With r2SCAN+rVV10, we obtain for the cubic LaMg (100)/orthorhombic NiSi (011) interface a work of separation of 2.92 J/m², a shortest distance across of 2.78 Å and a contact potential of -2.23 eV.
With r2SCAN+rVV10, we obtain for Hf (0001)/Al-terminated Ti2AlC (0001) a work of separation of 3.54 J/m², a work of adhesion (at most twice the metal's surface energy) of 3.54 J/m², a contact angle of 50.7 degrees and a spacing of 2.43 Å.